DFT results

formula; system; theory; remark; result
bare W(110); "(tert-butylimido)tris(dimethylamido)tantalum adsorbed on a full inhibitor layer of aniline (bound by aniline → C6H6N* + ½ H2; 2.0 per nm²), 1.48 nm² cell"; r2SCAN+rVV10; -; "shortest distance from the molecule's H to the surface's W 2.59 Å; height of the precursor's Ta above the undisturbed layer's top heavy atom 3.5 Å; net Bader charge of the adsorbed molecule -0.04 e"
a-WO₃ with 4.1 OH/nm² (W native oxide model); "bis(ethylcyclopentadienyl)ruthenium adsorbed on a full inhibitor layer of bis(dimethylamino)dimethylsilane (bound by SiMe2(NMe2)2 + 2 H* → SiC4H13N* + C2H7N; 2.0 per nm²), less one molecule per cell,, surface cell area 1.46 nm²"; r2SCAN+rVV10; one patch of a glass that a learned potential made; "shortest distance from the molecule's H to the surface's W 3.10 Å; height of the precursor's Ru above the undisturbed layer's top heavy atom 0.8 Å; net Bader charge of the adsorbed molecule 0.01 e"